1L-TiS3 on an As (0001) electrode by r2SCAN+rVV10 -> work of adhesion W_adh for rigid separation 0.303 J/m², out-of-plane spacing between the 2D layer and the electrode 3.299 Å, contact work function 4.540 eV, vacuum level shift on adding the 2D layer 0.500 eV
1L-MoSi2N4 on a Ti2CCl2 electrode by r2SCAN+rVV10 -> work of adhesion W_adh for rigid separation 0.286 J/m², out-of-plane spacing between the 2D layer and the electrode 3.301 Å, contact work function 4.865 eV, vacuum level shift on adding the 2D layer -0.015 eV